Within PBE, Cs2HgSe (cesium mercury selenide) in No. 221 is found to have a volume per atom of 45.7 Å³ per atom.
Within PBE+D3(BJ), Bi8Te9 (bismuth telluride) in No. 166 (using the Sb8Te9 cell parameters) is found to have an average nearest-neighbor distance ⟨dNN⟩ of 3.053 angstrom and a mean distance between the Bi site and its first-shell neighbors of 3.089 angstrom.